Calculated properties

At the DFT-r2SCAN level, a random alloy of CuInxSc1−xO2 (x = 0.633) [R-3m, no. 166] shows a mean nearest neighbour distances (In–O) of 2.18 Å and a mean nearest neighbour distances (Sc–O) of 2.13 Å.
According to DFT-r2SCAN, the point defect v_Al in theta-aluminium oxide (remark: v_Al(-3) may not be converged) has a transition level above valence band (-2/-3) of 1.58 eV.
At the DFT-r2SCAN level, Bi_Si-v_Si in c-elemental silicon (remark: at or just beyond a band edge in HSE06) shows a transition level above valence band (+2/+1) of -0.14 eV and a transition level above valence band (-1/-2) of 0.89 eV.
At the r2SCAN+rVV10 level, SnHgCsS3 [C2/m, no. 12] shows a calculated least direct gap of 1.73 eV and a calculated band gap with spin-orbit coupling of 1.68 eV.